DFT results

Compound; Space group; Case; Functional; Remark; Result
cubic Ni₇Co; Fm-3m; -; DFT (r2SCAN); -; "N(E) within ~0.2 eV of E_F 1.023 states/eV per atom; spin polarization around the Fermi energy -76.34 %; highest spin moment of any atom 1.962 Bohr magnetons"
hexagonal Al₂Ta; P6₄22; -; optB86b-vdW; -; N(E) within ~0.2 eV of E_F 0.693 states/eV per atom
tetragonal PbGa₃Co₄; P4/mmm; on the lattice of Co4Ga3Ge; DFT (r2SCAN); -; "N(E) within ~0.2 eV of E_F 0.410 states/eV per atom; spin polarization around the Fermi energy 17.11 %; highest spin moment of any atom 0.698 Bohr magnetons"
face-centered tetragonal indium metal; -; +1% uniaxial strain along [001]; hybrid DFT (HSE06); -; "N(E) within ~0.2 eV of E_F 0.363 states/eV per atom; average Fermi velocity 18.07 10⁵ m/s"
hexagonal AuCaAs; P-6m2; +2.4% uniaxial strain along [1-100]; HSE12s; -; "N(E) within ~0.2 eV of E_F 0.178 states/eV per atom; average Fermi velocity 5.230 10⁵ m/s"
NbRu5Al4; P4/mmm; at 6 GPa; LAK; -; N(E) within ~0.2 eV of E_F 0.546 states/eV per atom
CdI2-type vanadium(IV) telluride; -; +1% uniaxial strain along [0001]; r2SCAN+rVV10; -; "N(E) within ~0.2 eV of E_F 0.719 states/eV per atom; average Fermi velocity 2.443 10⁵ m/s; spin polarization around the Fermi energy 73.48 %; highest spin moment of any atom 1.614 Bohr magnetons; elastic strain energy 0.171 meV per atom; uniaxial stress (tension positive) 0.225 GPa"
A15 Cr3Pt; Pm-3n; +1.5% biaxial strain in the (111) plane; r2SCAN-L; -; "N(E) within ~0.2 eV of E_F 1.530 states/eV per atom; elastic strain energy 3.699 meV per atom; average in-plane stress (tensile positive) 3.312 GPa"
trigonal SnAl₂Co₂; P-3m1; -; WC; -; N(E) within ~0.2 eV of E_F 0.694 states/eV per atom
Sn3CuO4; Amm2; -; DFT (LDA); -; N(E) within ~0.2 eV of E_F 0.231 states/eV per atom
orthorhombic V₅Nb; Cmmm; -; DFT (PBEsol); -; "N(E) within ~0.2 eV of E_F 1.664 states/eV per atom; shear modulus (VRH average) 35.35 GPa; Hill-averaged Young's modulus 99.87 GPa; polycrystalline Poisson's ratio ν (Hill average) 0.412; longitudinal sound speed in the polycrystalline material 5.825 km s⁻¹; v_t (polycrystal) 2.248 km s⁻¹"
monoclinic CoNbTa₂Zr₂; C2/m; +1% uniaxial strain along [001]; DFT (r2SCAN); -; "N(E) within ~0.2 eV of E_F 0.653 states/eV per atom; elastic strain energy 0.997 meV per atom; uniaxial stress (tension positive) 1.718 GPa"
La3FeSn; P4mm; -; hybrid DFT (HSE06); -; N(E) within ~0.2 eV of E_F 0.348 states/eV per atom
SrNiCoSn2; P4/nmm; -; DFT (r2SCAN); -; N(E) within ~0.2 eV of E_F 0.847 states/eV per atom
cubic Co₇W; Fm-3m; on the lattice of WCu7; OFR2; -; "N(E) within ~0.2 eV of E_F 0.988 states/eV per atom; spin polarization around the Fermi energy -71.62 %; highest spin moment of any atom 2.056 Bohr magnetons"
tetragonal LiPt₄Sc₅; P4/mmm; -2.4% biaxial strain in the (001) plane, other dimensions held; DFT (PBEsol); -; "N(E) within ~0.2 eV of E_F 0.771 states/eV per atom; average in-plane stress (tensile positive) -6.973 GPa"
orthorhombic Cu₂SrO₃; Cmmm; +3.6% shear strain between [001] and [010]; hybrid DFT (HSE06); -; N(E) within ~0.2 eV of E_F 0.192 states/eV per atom
monoclinic ZrNbSe₂Te₂; Cm; -; vdW-DF-cx; -; N(E) within ~0.2 eV of E_F 0.561 states/eV per atom
tetragonal Ir₄Fe₅; I4/mmm; -; DFT (PBEsol); not the ground state; "N(E) within ~0.2 eV of E_F 1.346 states/eV per atom; spin polarization around the Fermi energy 5.34 %; shear modulus (VRH average) 154.1 GPa; Hill-averaged Young's modulus 381.0 GPa; c11 481.2 GPa; c12 114.7 GPa"
tetragonal IrW₂Ta₂; I4/mmm; -; DFT (LDA); -; N(E) within ~0.2 eV of E_F 0.709 states/eV per atom
hexagonal Co₇Ti; P-6m2; +0.75% biaxial strain in the (0001) plane; DFT (r2SCAN); doubtful; "N(E) within ~0.2 eV of E_F 0.903 states/eV per atom; spin polarization around the Fermi energy -70.96 %; highest spin moment of any atom 1.855 Bohr magnetons; elastic strain energy 1.279 meV per atom; average in-plane stress (tensile positive) 2.787 GPa"
tetragonal oxygen; I4/mmm; at 4 GPa, started as I4/mmm; r2SCAN+D3(BJ); -; "N(E) within ~0.2 eV of E_F 0.354 states/eV per atom; average Fermi velocity 6.030 10⁵ m/s"
hexagonal AlTi₄C₂Te; P-6m2; on the lattice of Ti4AlC2Se; r2SCAN+rVV10; -; N(E) within ~0.2 eV of E_F 0.278 states/eV per atom
rhombohedral SnCr₂C; R3m; -; r2SCAN+rVV10; -; "N(E) within ~0.2 eV of E_F 0.583 states/eV per atom; average Fermi velocity 2.891 10⁵ m/s; spin polarization around the Fermi energy 32.90 %; highest spin moment of any atom 2.339 Bohr magnetons"
hexagonal Sn₂InPd₃; P-6m2; at 4 GPa; SOGGA11; -; N(E) within ~0.2 eV of E_F 0.464 states/eV per atom
TaNbNi; Fmmm; -; r2SCAN-L; -; N(E) within ~0.2 eV of E_F 1.062 states/eV per atom
rhombohedral InGa₂AgSc₄; R-3m; at 4 GPa; v2-sregTM; -; N(E) within ~0.2 eV of E_F 0.789 states/eV per atom
monoclinic Mn₂NbTe₆; C2/m; +1.6% biaxial strain in the (010) plane, other dimensions held; r2SCAN+rVV10; -; "N(E) within ~0.2 eV of E_F 0.609 states/eV per atom; spin polarization around the Fermi energy 5.87 %; highest spin moment of any atom 3.414 Bohr magnetons"
orthorhombic Sn₂AuTe₃; Immm; -; DFT (r2SCAN); -; N(E) within ~0.2 eV of E_F 0.379 states/eV per atom
trigonal RuNb₂; P-3m1; -; vdW-DF-C09; -; N(E) within ~0.2 eV of E_F 0.495 states/eV per atom
orthorhombic PtNiMo₂; Pmm2; at 4 GPa; r2SCAN+SOC; -; "N(E) within ~0.2 eV of E_F 0.756 states/eV per atom; average Fermi velocity 3.423 10⁵ m/s"
orthorhombic Ni₂S; Cmcm; -; rVV10; -; N(E) within ~0.2 eV of E_F 1.065 states/eV per atom